Simulation summary

According to scalar-relativistic LDA, a free pair of neutral tin and bismuth atoms (lowest electronic state found, head-on collision, by centre-of-mass energy) (remark: not checked against measurements) has an apsis of the collision at 300 eV of 1.040 Å, an apsis of the collision at 1000 eV of 0.780 Å and an apsis of the collision at 3000 eV of 0.573 Å.

At the r²SCAN+rVV10 level, a freestanding (001)-oriented film of SnO2 in the α-PbO2 structure (Pbcn, 7 cation layers thick) (indexed on a 4.7 × 5.7 × 5.2 Å cell, bare) (remark: not checked against measurements) shows an average bond length in cation layer 1 from the surface (averaged over both surfaces) of 2.042 Å, an average bond length in cation layer 2 from the surface (averaged over both surfaces) of 2.059 Å, an average bond length in cation layer 3 from the surface (averaged over both surfaces) of 2.065 Å and an average bond length in cation layer 4 from the surface (averaged over both surfaces) of 2.063 Å.